DFT results

With r²SCAN, we obtain for neutral antisite C on the Ga sublattice (CGa) in Ti₂GaC (R3̄m) (64-atom cell, from the pure elements) a defect formation energy of 3.49 eV. Calculations on Mg2CoWO6 (R3) with GGA-PBEsol yield a largest on-site spin moment of 2.448 μ_B.